When nickel(IV) oxide [P6₃mc] (+1.5% equibiaxial strain in (0001), other strain components zero) is calculated with vdW-DF-cx (remark: doubtful: it relaxed to a cell whose proportions differ from the given one's by over 8%), the lowest optical phonon frequency at Γ (imaginary shown as negative) is 25.84 cm^-1.
We ran optB88-vdW on Sr₂GaAl [R3m] (remark: doubtful: differences from other cells or methods may come from unequal k-meshes, smearings or other settings) and found that its lowest optical phonon frequency at Γ (imaginary shown as negative) is 70.04 cm^-1.
When Pd₃Cu [P6₃/mmc] is calculated with PET-MAD-S 1.6 (machine-learned potential), the lowest optical phonon frequency at Γ (imaginary shown as negative) is 36.29 cm^-1.
When Hg₄CdSeTe₄ [R3m] (+3.6% [112̄0]/[0001] shear strain) is calculated with PET-OMat-S+D3(BJ) (machine-learned potential), the lowest optical phonon frequency at Γ (imaginary shown as negative) is 13.05 cm^-1.
We ran r2SCAN on RbKO [R3̄m] and found that its lowest optical phonon frequency at Γ (imaginary shown as negative) is 81.63 cm^-1, its mean κ_lat (T = 300 K) is 1.883 W/m·K, its κ_lat ⊥ c at 300 K is 1.914 W/m·K, its lattice contribution to the c-axis thermal conductivity at 300 K is 1.820 W/m·K and its κ_l,avg (300 K, no isotope scattering) is 1.886 W/m·K.
When ZrAuCl₆ [P1̄] (-3% equibiaxial strain in (010), other strain components zero) is calculated with r2SCAN+D3(BJ), the lowest optical phonon frequency at Γ (imaginary shown as negative) is 60.88 cm^-1.
We ran LDA on Be₃HgTe₄ [P4̄3m] and found that its lowest optical phonon frequency at Γ (imaginary shown as negative) is 52.57 cm^-1 and its extraordinary minus ordinary refractive index is 0.000.
When Ca₄TaNbN₆ [C2] is calculated with HISS, the lowest optical phonon frequency at Γ (imaginary shown as negative) is -107.8 cm^-1.
We ran HSE06 on Cd₃SbClI₂ [Pm] and found that its lowest optical phonon frequency at Γ (imaginary shown as negative) is 23.92 cm^-1.
We ran r2SCAN on NiBi2 [C2/m] (+2.4% uniaxial strain along [001], other dimensions held) and found that its lowest optical phonon frequency at Γ (imaginary shown as negative) is 46.15 cm^-1.
When Hf₂Ta₃NbN₆ [P6̄m2] is calculated with PBEsol, the lowest optical phonon frequency at Γ (imaginary shown as negative) is 63.07 cm^-1, the ρ_ab (phonon-limited, 300 K) is 29.16 uOhm cm, the 300 K lattice-scattering resistivity along c is 31.85 uOhm cm, the electron-phonon coupling strength λ is 0.331 and the electron mean free path λ (300 K) is 7.378 nm.
When Naples yellow [C2/m] is calculated with r2SCAN, the lowest optical phonon frequency at Γ (imaginary shown as negative) is 51.39 cm^-1, the relative permittivity ε_r (electronic contribution, averaged over directions) is 4.354 and the directionally averaged long-wavelength refractive index is 2.087.